DFT results

formula, space group, system, experiment, theory, result
Li3FeO4, P2/c, -, -, r²SCAN+U, calculated least direct gap 1.63 eV
KTa3O8, Cmcm, -, -, r²SCAN+rVV10, density 6.60 g/cm³; energy above competing phases 72 meV/atom; cohesive energy 7.08 eV/atom
ordered Ba0.5Sr0.5Bi3, P4/mmm, interstitial H (H_i), -, r²SCAN+rVV10, change of the cell's net moment with one H atom added 0.00 μB
Ag4Hf3S8, P4332, -, -, r²SCAN+rVV10, energy of formation -1.09 eV/atom
Sr8NiFe6RhO24, Pm-3m, -, -, r²SCAN, net moment 0.64 μB/atom
GdTi(BO3)2, P-1, -, -, r²SCAN+U, shear modulus 51 GPa; Young's modulus 138 GPa
BaCuO2, Cmcm, -, -, r²SCAN+U, calculated band gap 1.60 eV
Cu28SiO4, P-43m, (111) surface plane, -, r²SCAN, surface energy 1.39 J/m2
reidite-type HfSiO4, -, -, density = 7.76 g/cm³ (scheelite type); HfSiO4 (amorphous): band gap = 6.0 eV, HSEsol, calculated least direct gap 6.88 eV; calculated band gap with spin-orbit coupling 6.72 eV; density 7.89 g/cm³; energy above competing phases 58 meV/atom
Cu2HgSiO4, I-42m, -, -, r²SCAN+rVV10, energy of formation -1.30 eV/atom
Ni2Ga2Al, P-3m1, "(0001) surface, no spin", -, PBEsol, work function 4.57 eV
Ti2CuHg2, I4/mmm, -, -, r²SCAN+rVV10, volume 17.4 Å³/atom